First-principles data

[DFT (r2SCAN)] Tl2GeF6 (Fm-3m): E_f = -2.46 eV atom⁻¹
[DFT (r2SCAN)] IrTa (Pmma): total magnetic moment per atom = 0.00 μB/atom
[the study of a defect (r2SCAN+rVV10, against HSE06's band edges, with one trapped carrier's self-interaction removed)] Cd5Se4S (P3m1), substitutional As on the Se site: ΔHf of the defect at EF = E_VBM + Eg/2 in its most favorable growth limit = 1.03 eV
[RPBE] Cu2Ta4O11 (C2/c), compare: mixture: V0 (RPBE) = 12.88 Å³/atom, E_form (GGA-RPBE) = -2.213 eV atom⁻¹
[r2SCAN+rVV10] Ni3Th3Sb4 (I-43d), (321)-oriented surface, no spin (remark: may be polar): specific surface energy = 1.62 J m-2
[DFT (r2SCAN)] Co6FeMn (Amm2), He in an interstitial position: binding energy of a single interstitial He atom = -4.79 eV, change in cell volume induced by one extra helium atom = 7.7 Å³, total magnetic moment of the cell with one extra He atom relative to the pristine cell = 0.25 μB
[r2SCAN+U] CoNi15Si8O32 (C2/m): total magnetic moment per atom = 0.02 μB/atom
[r2SCAN+rVV10] MgBa2Li6 (C2/m), (100)-oriented surface: specific surface energy = 0.46 J m-2
[r2SCAN+U] NbCuO3 (C2/m): equilibrium crystal shape (ECS) flatness = 1.08, Wulff area fraction of the main facet family = 45 %, 5 nm particle formation energy = -2.172 eV atom⁻¹, ECS sphericity = 0.879
[DFT (r2SCAN)] Ti3S (Cmcm), (021)-oriented surface: work function = 3.84 eV
[DFT (r2SCAN)] Ga4Au4Ca3 (Immm), (011)-oriented surface: work function = 3.18 eV
[DFT (r2SCAN)] La4O4Se3 (Amm2): splitting between the lowest and next conduction bands at the conduction band minimum = 1.47 eV, minimum VB1–VB2 splitting over states near the VBM = 0.10 eV, smallest principal effective mass of holes = 0.13 m_0, mh* along the heaviest direction = 24.21 m_0, energy separation between the VBM and the opposite-spin valence band edge = 0.00 eV, vertical energy spacing from the valence band edge to the next band below = 0.96 eV